DFT results

Fe_Li in ferroelectric lithium metatantalate (R3c) was studied in r2SCAN, where its Fe local moment for q = +2 (PAW sphere) equals 4.10 Bohr magnetons, its Fe local moment for q = +1 (PAW sphere) equals 3.65 Bohr magnetons, its Fe local moment for q = 0 (PAW sphere) equals 3.23 Bohr magnetons and its Fe local moment for q = -1 (PAW sphere) equals 2.96 Bohr magnetons.
Fe_i in anosovite-type tritantalum pentanitride was studied in r2SCAN (remark: a lower state may be missing), where its Fe local moment for q = +3 (PAW sphere) equals 3.83 Bohr magnetons, its Fe local moment for q = +2 (PAW sphere) equals 3.51 Bohr magnetons, its Fe local moment for q = +1 (PAW sphere) equals 3.08 Bohr magnetons and its Fe local moment for q = 0 (PAW sphere) equals 2.20 Bohr magnetons.